Within r²SCAN, tetragonal CsSc2Te2Th (001) in No. 99 (alternative termination) is found to have an E_surf of 0.41 J/m^2.